Calculations on AlMgAg2Sc4 in No. 166 (uniaxially strained by +2.25% along [11-20]) with PET-OMat-S (machine-learned potential) yield a cell volume per atom of 21.1 A^3/atom.

Calculations on MoS3 in Pnma with HSE06 yield a computed electronic band gap of 1.48 eV.

Calculations on C7H8N4Te in No. 4 (-2% biaxial strain parallel to (010)) with HISS yield a computed electronic band gap of 2.63 eV.

With HSE06+D3(BJ), we obtain for CrCa2O3I in No. 129 (with the lattice vectors of Ca2CrO3Br) a computed electronic band gap of 3.59 eV.

Calculations on BeCN2 in I-42d (+1.5% biaxial strain in the (001) plane, other dimensions held) with PET-MAD-S 1.6 (machine-learned potential) yield an E_strain of 2.315 meV/atom and an average in-plane stress (tensile positive) of 2.545 GPa.

With PET-OMAD-S (machine-learned potential), we obtain for BiTl in No. 87 a cell volume per atom of 31.0 A^3/atom.

Calculations on Ti2Te3 in R-3 (-3% biaxial strain in the (10-10) plane) with GGA-PBEsol yield a cell volume per atom of 22.9 A^3/atom.

Calculations on WSnO5 in No. 5 (uniaxially strained by +3% along [010]) with evGW@r²SCAN (remark: doubtful: the k-points may have missed a band edge, or a crossing of bands) yield a computed electronic band gap of 4.71 eV.

With r²SCAN, we obtain for Cu3PSSe3 in Cm a conduction-band effective mass of 0.37 m0.

With CAM-B3LYP+SOC, we obtain for LuCsTe2 in No. 194 a computed electronic band gap of 4.35 eV.

With GGA-PBEsol, we obtain for Co4FeNi5 in No. 123 (remark: doubtful: the cell is unstable against strain in DFT) a C11 of 163.5 GPa, a C12 of 304.0 GPa, a C13 of 173.9 GPa, a C33 of 371.8 GPa and a C44 of 124.5 GPa.

With SevenNet-0 (machine-learned potential), we obtain for Nb8TaZr3 in No. 160 a compression modulus of 132 GPa.